Calculated properties

HSE predicts that Si substituting for Al (site 2 of 3) in Ga5Al3AsSb7 (space group Pmm2) (1 in 6) (remark: doubtful: it includes the strain energy of another functional's geometry) has a substitution energy of 1.69 eV.

GGA-PBEsol gives In incorporated on the Cd sublattice in CsCl-type TmCd (space group Pm3̄m, #221) (substituted fraction x = 1/16) a lattice constant a of 3.702 Å, a mean distance from the doped site to its 8 nearest neighbours of 3.215 Å and a change in volume per atom of 0.152 %.

PBEsol+SOC predicts that the (100) surface plane of neptunium osmium silicide (NpOs₂Si₂) (space group I4/mmm, #139) (film thickness 4.1 Å) has a surface energy of 2.49 J/m².

optB88-vdW gives C substituting for N (site 6 of 8) in Ga2AlB5N8 (space group R3m) (3.12% C) (remark: doubtful) a net spin moment of the cell of 0.118 μB and a largest spin moment on one atom of 0.035 μB.